First-principles data

formula  space group  case  functional  remark  result
amorphous phase of In-Ga-Zn-O with 1:3:6 cation stoichiometry  -  In atom (bonded to 6 O; 3.61 Å from the defect) at an O vacancy (charge +2; the missing O was bonded to 1 Ga and 3 Zn; nearest metals Zn at 1.7 Å, Ga at 2.3 Å, Ga at 2.6 Å, Zn at 2.8 Å and Zn at 2.8 Å)  r²SCAN  not checked against measurements; a learned potential made the glass; includes a lasting rearrangement of the glass; without the cell's charged background, about 0.2 eV higher per unit of positive charge; with the core hole its sign may differ  In 1s binding energy shift without final-state effects, relative to the In average in the defect-free film -0.10 eV; ΔEB(In 1s, initial state) with respect to the same site in the defect-free cell -0.12 eV
Ir(111)-(2×2) with 0.25 ML of O in fcc sites  -  O atom (in C3CoNO4; bonded to N) of reacted Co(CO)3(NO) (split into C2CoNO3 (on Ir) and CO (on Ir and O)), coverage = 0.98/nm2  r2SCAN+rVV10  other products may be lower  internuclear distance of the oxygen-nitrogen bond 1.19 angstrom; height above the topmost non-hydrogen atom of the adsorbate-free surface 1.4 angstrom
rock-salt PbSe  Fm3̄m, cubic  C-on-Pb substitution  HSE06  a lower state may be missing; spin-orbit coupling matters here, and is left out; this method missed its lab check  E(2+/+) - E_VBM 0.58 eV; E_CBM - E(2+/+) 0.14 eV
AlN(101̄0) with 1 ML NH₂ atop surface Al and 1 ML H atop surface N (one per site)  -  band of the antisymmetric N-H stretch of hydrogen-bonded NH2 bonded to Al (2 modes per cell) at the reacting site after the step N-H* + N-Hf(NH2)3* → (N)2Hf(NH2)2* + NH3 (earlier: HfCl4 binds at N-H and loses Cl as HCl, then NH3 replaces the grafted group's Cl with NH2, releasing HCl (three times)), cell covering 0.9 square nanometres  rev-vdW-DF2  the product may have lower forms  intensity-weighted centroid of the harmonic frequencies 3460 1/cm
SiO₂/Si₀.₅Ge₀.₅(001) strained to Si  -  Si atom (bonded to 1 H at 1.48 Å, 2 O at 1.62 to 1.64 Å and 1 Si at 2.30 Å; bonded to the added H; at the interface) at interstitial H (charge -1; 1.0 Å into the amorphous SiO2 from the interface) in a stack  r2SCAN ΔSCF on HSE06 geometries  atoms' shifts narrowly missed their lab check; one small model of the interface; the alloy is an ordered stand-in; includes a wider rearrangement of the stack; atoms move off their sites; the frozen core made Si's shifts 12% too large in test molecules  shift in the silicon 2p core-electron binding energy from its mean inside the pristine Si₀.₅Ge₀.₅ 1.46 eV
a-InGaO (In:Ga = 1:5)  -  O atom (bonded to 3 Ga; 3.07 Å from the defect) at interstitial H (charge +1; as a hydroxyl; nearest metals Ga at 2.3 Å, In at 2.4 Å, Ga at 2.5 Å, In at 2.7 Å and Ga at 2.8 Å)  HSE06 on r2SCAN geometries  such values missed their lab check; a learned potential made the glass  ¹⁷O quadrupole coupling C_Q (eQV_zz/h) 5.97 MHz
Ni(dmap)2 adsorbed on Ni/Si-terminated NiSi(111) precovered with 2.6 N(CH3)2 per nm²  -  1.54 nm² cell, dmap: 1-dimethylamino-2-propoxide  rev-vdW-DF2  the layer rearranges into a higher form than its reference, and a lower one may exist  q_Bader(ads) -1.64 e; work-function difference between the surface with and without the adsorbate -0.66 eV; highest unscaled harmonic adsorbate frequency ω_max 3087 1/cm
the aqueous cleavage of the Si-Si bond of SiF3-Si(SiH3)2GeH3 (a cluster model of SiGe) by F⁻  -  3 further explicit waters, etchant at 1 mol/L, associative path  LC-ωPBE-D3(BJ)/SMD//B3LYP-D4  this method missed its lab check; the vibrations don't confirm a saddle  free energy of activation ΔG_act (25 °C, max. rise from reactants or any prior minimum) 62.9 kJ/mol; lg(k/s⁻¹) per bond from Eyring theory at 25 °C and c(etchant) = 1 mol/L 1.8
wurtzite GaN  P63mc  Cd on Ga's site next to Cd on Ga's site, net spin 3 μB at charge +1 and 2 μB at charge 0  HISS  the spin is unsure  configuration coordinate displacement ΔQ for the +1/0 transition 1.82 amu^½ Å; largest single-atom relaxation between charge states +1 and 0 0.11 angstrom
reaction Cu(dmap)2* → Cu(CH3N(CH3)CH2C(CH3)O)(dmap)* + H* on Al-terminated θ-CuAl2(001) precovered with 21.9 Cu per nm²  -  1.83 nm² cell, dmap: 1-dimethylamino-2-propoxide  harmonic transition-state theory on r2SCAN+rVV10//rev-vdW-DF2  the same calculation in rev-vdW-DF2 missed its lab check on clean surfaces' barriers; the surface itself rearranges; a bond is so stretched that an adsorbate may be little more than its pieces; the layer has a lower arrangement that the search missed; the barrier may be far too high, as the path may not begin at the reactant's lowest pose; the layer rearranges into a lower form than its reference; the layer is metastable; may be too fast, as any rise to the separated fragments isn't counted  log10(kf/s⁻¹) at 200 °C 1.2; log10(kf/s⁻¹) at 300 °C 3.4; log10(kf/s⁻¹) at 400 °C 5.0
unpassivated GaAs(110) surface  -  etch step CH3F(g) → CH3 (on 1 As) + F (on 1 Ga) (CH3F breaking its C-F bond), computational cell spanning 1.35 nm² in the surface plane  r2SCAN+rVV10  its k-points omit Γ, so the gap may be too wide  highest occupied orbital energy of the initial slab on the absolute vacuum scale -5.54 eV; lowest unoccupied orbital energy of the initial slab on the absolute vacuum scale -3.86 eV
a Ga vacancy near the interface of SiO2 on the polar faces of GaN  -  0.6 Å into the GaN from interface 1, the Ga face, (0001), of GaN against SiO2, at a site bonded to 3 N + 1 O  TASK  one site in one model; a nearby site is lower; a lower state of another sort isn't counted; includes a wider rearrangement of the stack; the carrier is trapped on other atoms nearby; the same calculation in HSE06 missed its lab check  U_eff = E(q+1) + E(q−1) − 2E(q) at q = 0 0.01 eV; U_eff = E(q+1) + E(q−1) − 2E(q) at q = -1 -1.12 eV